DFT results

Q: What does r2SCAN give for an ordered substitutional alloy with Mn occupying 1/8 of the Al sites in AlN (aluminium nitride) (space group P63mc) (wurtzite structure, neutral Al7MnN8 cell of symmetry P3m1, in shear on (10-10) along [-12-10], other stresses relaxed)?
A: The deformation energy (21% strain in shear) is 122.1 meV/atom, the deformation energy (21.9% strain in shear) is 130.7 meV/atom, the deformation energy (22.8% strain in shear) is 139.3 meV/atom and the deformation energy (24.5% strain in shear) is 155.3 meV/atom.

Task: estimate the PBEsol at r2SCAN's lattice result for Sr on Zr's site next to interstitial H in monoclinic ZrO2 (space group P21/c) (charge -1, C1 symmetry) (remark: the structure may be metastable in r2SCAN).
Answer: H-O bond distance at the defect site 1.000 Å and H...O separation between the hydrogen of the defect and the closest acceptor it points towards 1.739 Å